First-principles data

orthorhombic Ti2IBr3 (Pmn2_1) by r²SCAN+U+rVV10 shifted to the HSE06 gap -> static refractive index n(0) 2.02, electronic part of the relative permittivity (εel) 4.09, refractive index at a wavelength of 589 nm 2.11, Δn (long-wavelength limit) 0.102, birefringence value (Δn) at λ = 589 nm 0.168, absorption threshold for vertical transitions at α = 1 μm⁻¹ 2.68 eV
orthorhombic Eu2PdH4 (Pnma) by r²SCAN shifted to the HSE06 gap -> static refractive index n(0) 2.77, electronic part of the relative permittivity (εel) 7.65, refractive index at a wavelength of 589 nm 3.74, Δn (long-wavelength limit) 0.038, birefringence value (Δn) at λ = 589 nm 0.244, absorption threshold for vertical transitions at α = 1 μm⁻¹ 1.92 eV
C8H9BrO2 (Pnma) by r²SCAN+rVV10 shifted to the HSE06 gap -> static refractive index n(0) 1.77, electronic part of the relative permittivity (εel) 3.13, refractive index at a wavelength of 589 nm 1.81, Δn (long-wavelength limit) 0.104, birefringence value (Δn) at λ = 589 nm 0.119, Abbe coefficient 25
monoclinic C8H6Br4 (P2_1/c) by r²SCAN+rVV10 shifted to the HSE06 gap -> static refractive index n(0) 1.89, electronic part of the relative permittivity (εel) 3.58, refractive index at a wavelength of 589 nm 1.95, Δn (long-wavelength limit) 0.249, birefringence value (Δn) at λ = 589 nm 0.289, Abbe coefficient 20
orthorhombic CsTl2CaCl5 (Immm) by r²SCAN+rVV10 shifted to the HSE06 gap -> static refractive index n(0) 1.80, electronic part of the relative permittivity (εel) 3.24, refractive index at a wavelength of 589 nm 1.84, Δn (long-wavelength limit) 0.049, birefringence value (Δn) at λ = 589 nm 0.055, Abbe coefficient 28
triclinic K3Cu2HP4O14 (P-1) by r²SCAN shifted to the HSE06 gap -> static refractive index n(0) 1.58, electronic part of the relative permittivity (εel) 2.48, refractive index at a wavelength of 589 nm 1.59, Δn (long-wavelength limit) 0.098, birefringence value (Δn) at λ = 589 nm 0.112, Abbe coefficient 48
PaO(AsO4) (C2/c) by r²SCAN shifted to the HSE06 gap with spin–orbit coupling -> static refractive index n(0) 1.78, electronic part of the relative permittivity (εel) 3.18, refractive index at a wavelength of 589 nm 1.81, Δn (long-wavelength limit) 0.100, birefringence value (Δn) at λ = 589 nm 0.108, Abbe coefficient 40
monoclinic CsNaAgCl3 (P2_1/m) by r²SCAN+rVV10 shifted to the HSE06 gap -> static refractive index n(0) 1.69, electronic part of the relative permittivity (εel) 2.87, refractive index at a wavelength of 589 nm 1.72, Δn (long-wavelength limit) 0.015, birefringence value (Δn) at λ = 589 nm 0.016, Abbe coefficient 38